formula; space group; method; crystal density [g cm⁻³]; mean NN distance [Å]; a [Å]; unit-cell edge length b [Å]; c lattice constant [Å]; mean separation ⟨d⟩ between oxygen and its 2 closest neighbors [Å]
triclinic SnGe2S2O4; P1; DFT (r2SCAN); 4.048; 1.871; 4.962; 5.909; 5.997; 1.813